Task: estimate the DFT (r2SCAN) result for the (1 0 1) monoclinic Mn4FeGa surface (space group C2/m).
Answer: surface energy per unit area 1.83 J/m^2

Q: What does DFT (r2SCAN) give for the (1 1 2) L10 TiRh surface?
A: The surface energy per unit area is 2.00 J/m^2.

Task: estimate the DFT (r2SCAN) result for the (0001) surface of Ti3Mn2Rh (space group P-3m1).
Answer: surface energy per unit area 2.35 J/m^2

Q: What does DFT (r2SCAN) give for the (130) surface of FeZn2 (space group Cmcm)?
A: The surface energy per unit area is 1.34 J/m^2.

Q: What does r2SCAN+rVV10 give for the (2 -2 1) triclinic In2TeS5 surface (space group P1)?
A: The surface energy per unit area is 0.36 J/m^2.

Task: estimate the DFT (r2SCAN) result for the (01-11) trigonal NiCuBi2 surface (space group P-3m1) (spin polarization neglected).
Answer: surface energy per unit area 0.71 J/m^2

Task: estimate the DFT (r2SCAN) result for the (1 3 1) orthorhombic KHo2CuSe4 surface (space group Cmcm).
Answer: surface energy per unit area 0.55 J/m^2

Task: estimate the DFT (r2SCAN) result for the (1 0 3) tetragonal CrCd4In7Sn4As16 surface (space group I-4).
Answer: surface energy per unit area 0.66 J/m^2

Q: What does DFT (r2SCAN) give for the (2 1 0) tetragonal PbBi2O6 surface (space group P4_2/mnm)?
A: The surface energy per unit area is 0.67 J/m^2.

Q: What does r2SCAN+rVV10 give for the (21-30) surface of PdBi (space group P63/mmc)?
A: The surface energy per unit area is 0.99 J/m^2.

Task: estimate the DFT (r2SCAN) result for the (1 1 1) monoclinic Ca2ZnIrO6 surface (space group P2_1/c).
Answer: surface energy per unit area 1.19 J/m^2

Task: estimate the r2SCAN+rVV10 result for the (21-31) rhombohedral Y2Rh3Al surface (space group R-3m).
Answer: surface energy per unit area 1.95 J/m^2